WOCl4 adsorbed on the bare (0001) facet of Ru (coverage 0.99 per nm², reacted: split into WOCl3 (on Ru) and Cl (on Ru), 1 W-Cl bond opened) was studied in rev-vdW-DF2, where its shortest bond from adsorbate W to surface Ru equals 2.45 Å.